1. P diffusion along the Σ3 (111)[1-10] symmetric tilt grain boundary in fcc Ir: r²SCAN (remark: this method missed its lab check) relative stability of substitutional P (energy above the lowest-energy P state there) 0.00 eV, relative energy of the substitutional P–vacancy pair on Ir sites, referenced to the most stable P state there 0.22 eV